Formula & Theory & Formation energy [eV/atom] & experiment \\
\hline
B2 cesium bromide & GGA-PBEsol & -1.9 & formation enthalpy -395 kJ/mol (298 K) \\